{"compound": "WO2", "space_group": "P6_3/mmc", "method": "optB88-vdW", "theoretical E_gap [eV]": 1.0}